Compound  Space group  Method  Calculated E_g [eV]
double perovskite Sr₂YBiO₆  -  an optimally tuned hybrid with spin-orbit coupling  4.45
K6MgCl8  Fm-3m  DD-RSH-CAM  9.00
YWMoO₆  P312, trigonal  HSE06  1.85
Mg₂SbN₃  P4₂/mnm, tetragonal  HSE06  2.74
BeGa₂SnAs₄  I4̄, tetragonal  r²SCAN  0.92
Li₂Sn₂S₃  C2/m, monoclinic  HSE06  0.71
BePt₄S₅  I4̄m2, tetragonal  HSE06  2.01
MoTeSe  R3m, rhombohedral  r2SCAN+rVV10  0.83